Calculated properties

Task: estimate the r2SCAN+rVV10 result for NaB2O2N (Fmm2, No. 42).
Answer: formation enthalpy -1.78 eV/atom

Q: What does DFT (PBE) give for Ir2Sb (Fd-3m, No. 227)?
A: The volume is 18.1 Å^3/atom.

Task: estimate the r2SCAN meta-GGA result for Zn4B6O12Te (I-43m, No. 217).
Answer: net magnetization 0.00 μ_B/atom

Q: What does r2SCAN meta-GGA give for SrCeN2 (R-3m, No. 166)?
A: The formation enthalpy is -1.40 eV/atom.